{"compound": "Mg3HgTe4", "space_group": "P-43m", "method": "DFT-LDA", "enthalpy of mixing ΔH_mix from the F4̄3m end members HgTe and MgTe [meV/atom]": 8.407}
{"compound": "ordered Mg₀.₂₅Hg₀.₇₅Te", "space_group": "P4̄3m", "method": "PBEsol+D3", "remark": "doubtful: it includes the strain energy of another functional's geometry", "enthalpy of mixing ΔH_mix from the F4̄3m end members HgTe and MgTe [meV/atom]": 13.14}